r2SCAN molecular dynamics predicts that the recoil ejection of H from the surface of monolayer of MoS2, then modified (added H: 1.4 per nm²) (kick along the outward normal to the H atom, which has 1 H-S bond to the surface and is outermost, 1.40 nm² cell at 0 K, one trajectory after a recoil of 1.239 eV) has a PE gain (t = 3.93 fs) of 0.65 eV, a PE gain (t = 10.21 fs) of 0.99 eV, a PE gain (t = 20.59 fs) of 1.02 eV and a PE gain (t = 31.17 fs) of 0.97 eV.